a free-standing (010) film of 6 cation layers cut from monoclinic (P21/c) HfO2 (with 1 HF taken up on each face per 26 Å² cell) was studied in r²SCAN+rVV10 (remark: not checked against measurements), where its mean bond length of surface fluorine with 2 cation neighbours equals 2.10 Å, its average Bader charge on surface F atoms bonded to 2 cations equals -0.74 e, its mean bond length of surface oxygen with 2 cation neighbours equals 2.00 Å, its average Bader charge on surface O atoms bonded to 2 cations equals -1.24 e, its mean bond length of surface oxygen with 3 cation neighbours equals 2.13 Å and its average Bader charge on surface O atoms bonded to 3 cations equals -1.31 e.
a free-standing Hf0.5Zr0.5O2 slab (parent phase: polar orthorhombic Pca21, orientation: (101), cation layers: 8) (polar axis: c, ordering: alternate Hf/Zr planes, positive face: F⁻ added, negative face: O → F, count on each face: 1 per 37 Å² cell) was studied in r²SCAN+rVV10 (remark: not checked against measurements), where its average bond length of 2-fold coordinated F at the positive polar surface equals 2.25 Å, its mean net Bader charge of F coordinated to 2 metal atoms at the positive polar face equals -0.77 e, its average bond length of 2-fold coordinated O at the positive polar surface equals 2.02 Å, its mean net Bader charge of O coordinated to 2 metal atoms at the positive polar face equals -1.26 e, its average bond length of 3-fold coordinated O at the positive polar surface equals 2.16 Å and its mean net Bader charge of O coordinated to 3 metal atoms at the positive polar face equals -1.32 e.